An O atom (bonded to H and C, and to Al of the surface) of intact adsorbed MeOH on clean (10-10)-oriented AlN surface (1.08 nm⁻² coverage) was studied in PBEsol ΔSCF on r2SCAN+rVV10 geometries (remark: its lab check passed, but had no case like this; at best metastable, as a reacted form is lower), where its O 1s core-electron binding energy (CEBE) from the adsorbate-free substrate's vacuum level on a scale anchored to one measured line equals 539.85 eV. The reaction Mo(cht)(CO)3 → Mo(cht)(CO)2* + CO* (Mo(cht)(CO)3 = tricarbonyl(cycloheptatriene)molybdenum) at a full inhibitor layer of 3-hexyne (bound by hexyne → C6H9* + ½ H2; 3.3 per nm²), less one molecule per cell, on clean Mo(110) surface (surface cell area 1.54 nm²) was studied in rev-vdW-DF2//r2SCAN+rVV10 (remark: not checked against measurements; a spectator ligand has slipped on or left its metal), where its final-state energy with products adsorbed, relative to reactants at infinite separation equals -2.53 eV. Within r2SCAN+rVV10, the etch step (*O)(*Si)(*SiCl)SiCl + Cl2(g) → (*Si)(*SiCl)SiCl2 + *OCl (Cl2 breaking the Si-O back bond; O inserted in one of its back bonds) on Si(100)-(2×1), with one Cl on each dimer atom (1.18 nm² cell) is found to have a change in outward dipole moment per cell after the reaction step and removal of any gaseous product, relative to the surface before the step of 0.01 e Å. The exchange of a solute Mg atom with a neighboring Nb vacancy in Nb [Im-3m, No. 229] (migration path of 2.86 Å, initial-to-final site vector (0.5, 0.5, 0.5) in crystal coordinates) was studied in RPBE (remark: not checked against measurements), where its energy barrier Eb equals 0.51 eV. Within optB88-vdW//rev-vdW-DF2, RhCl(CO)2 adsorbed on Al/Rh-terminated RhAl(110) precovered with 11.9 H per nm² (1.01 nm² cell) (remark: the same calculation in rev-vdW-DF2 missed its lab check on clean surfaces) is found to have an adsorption energy (negative values indicate binding) of -3.01 eV. Within rev-vdW-DF2, AlH2(N(CH3)2) adsorbed on Al-terminated γ-TiAl(110) (remark: this method missed its lab check on binding energies) is found to have a harmonic Gibbs free energy of adsorption at 10 Pa and 200 °C of -0.87 eV, a harmonic Gibbs free energy of adsorption at 10 Pa and 300 °C of -0.59 eV and a harmonic Gibbs free energy of adsorption at 10 Pa and 400 °C of -0.32 eV. The reaction O-[C4H12NSi]* + MoOCl4 → O-MoCl4(O[C4H12NSi])* at a full inhibitor layer of bis(dimethylamino)dimethylsilane (bound by SiMe2(NMe2)2 + H* → SiC4H12N* + C2H7N; 1.8 per nm²) on non-crystalline Al2O3 with 7.2 surface OH groups per square nanometer (surface cell area 1.11 nm², p = 10 Pa) was studied in transition-state theory on rev-vdW-DF2//r2SCAN+rVV10 (remark: not checked against measurements; from a constrained structure, not a true saddle; one patch of a glass that a learned potential made; the slab has a lower form; with estimated vibrations), where its decadic logarithm of the rate coefficient in s⁻¹ for reaction out of the adsorbed state at 400 °C equals 1.6. Within DFT (PBEsol), interstitial O in a stack of orthorhombic Hf0.5Zr0.5O2 between TiN(111) electrodes (1.2 Å from the electrode's outer plane at interface 2, 6.3×10¹³ per cm²) (remark: one site in one model; not checked against measurements) is found to have a defect formation energy, EF set by the metal electrode, μ from the total energy of the O2 molecule of -5.44 eV. Within r2SCAN meta-GGA, Li_Ga in zincblende GaAs (charge -2, atom: As with 3 Ga at 2.40 to 2.41 Å and 1 Li at 2.42 Å, 2.4 Å from the defect) is found to have a ground-state Bader charge of As of -0.77 e and a change in As Bader charge relative to the perfect crystal of -0.10 e. An In atom (bonded to 3 C, and to O of the surface) of intact adsorbed InMe3 on O-terminated TiN(111) (1 ML of O on the sites of the next N layer, with H on one third of the O atoms) (1.08 nm⁻² coverage) was studied in r2SCAN on r2SCAN+rVV10 geometries (remark: an idealized termination), where its ground-state Bader charge of In equals 1.31 e. oxygen atom transfer between CuCl and N2O to give CuOCl and N2 in the gas phase was studied in ωB97X-D3(BJ) (remark: spin-contaminated), where its singlet TS entropy relative to isolated reactants (T = 298 K, p = 1 bar) equals -120.2 J/(mol K) and its ZPE contribution to ΔH‡ relative to the separated reactants on the singlet surface equals -6.7 kJ mol⁻¹. Within ωB97X-D3(BJ), gaseous GeMe2(NH2)2 (name: diaminodimethylgermane) is found to have a zero-point vibrational energy (ZPVE) of 3.402 eV.